tetragonal CsRbMgI4 [I4mm]
functional: DFT (PBEsol)
remark: doubtful: two programs disagree under PBEsol
hole mass (harmonic mean over directions): 1.083 m_e
Poisson's ratio (Hill average): 0.328
transverse speed of sound in a polycrystal: 1.135 km/s
elastic Debye temperature: 107.6 K

monoclinic Zn3SiGe2P6 [C2]
functional: PBEsol+D3(BJ)
hole mass (harmonic mean over directions): 0.186 m_e

tetragonal ordered In0.4Ga0.4Al0.2Sb [I-4m2]
functional: r2SCAN meta-GGA
hole mass (harmonic mean over directions): 0.072 m_e

Ca2Al2SiGeO8F2 [C2]
functional: DFT (PBEsol)
hole mass (harmonic mean over directions): 2.511 m_e
shear modulus (Hill average): 67.99 GPa
Young's modulus (Hill average): 172.3 GPa
highest zone-centre vibration of the computed cell: 914.2 cm⁻¹
energy of mixing from CaAlSiO4F and CaAlGeO4F in the C2/c structure: 3.363 meV/atom
Poisson's ratio (Hill average): 0.267

orthorhombic ordered Al0.8In0.2P0.4Sb0.6 [Imm2]
functional: DFT-LDA
hole mass (harmonic mean over directions): 0.182 m_e

tetragonal Al2S2Te [I4_1md]
functional: r2SCAN meta-GGA
hole mass (harmonic mean over directions): 1.756 m_e
shear modulus (Hill average): 23.17 GPa
Young's modulus (Hill average): 55.85 GPa
elastic constant C11: 70.37 GPa
elastic constant C12: 10.24 GPa
elastic constant C13: 16.51 GPa

rhombohedral BaSb2Ga2O7 [R32]
functional: DFT (PBEsol)
hole mass (harmonic mean over directions): 1.272 m_e

MgLi2SiS4 [I-42m]
functional: DFT (PBEsol)
hole mass (harmonic mean over directions): 1.424 m_e
shear modulus (Hill average): 18.57 GPa
Young's modulus (Hill average): 49.09 GPa
elastic constant C11: 68.13 GPa
elastic constant C12: 45.24 GPa
elastic constant C13: 35.13 GPa

cubic MnCdAl4O8 [F-43m]
functional: TM
remark: doubtful
hole mass (harmonic mean over directions): 1.750 m_e

BaIn2Te4 [P4/nbm]
functional: r2SCAN+D3(BJ)-ATM
hole mass (harmonic mean over directions): 0.327 m_e

orthorhombic ordered Cd0.75Hg0.25Se0.75S0.25 [Amm2]
functional: MS2
hole mass (harmonic mean over directions): 0.148 m_e
energy of mixing from Cd3HgS4 and Cd3HgSe4 in the Amm2 structure: 10.41 meV/atom

Ba2LaFeO6 [Fm-3m]
functional: HLE16
remark: not the ground state; doubtful
hole mass (harmonic mean over directions): 2.245 m_e

orthorhombic InGaSe3 [Cmc2_1]
functional: N12
hole mass (harmonic mean over directions): 0.646 m_e

rhombohedral Th2S2SeH2 [R-3m]
functional: DFT-LDA
remark: doubtful
hole mass (harmonic mean over directions): 1.083 m_e

trigonal LaH2I [P-3m1]
functional: DFT-LDA
hole mass (harmonic mean over directions): 0.977 m_e

monoclinic CdSnO3 [P2_1/m]
functional: DFT (PBEsol)
remark: doubtful
hole mass (harmonic mean over directions): 0.713 m_e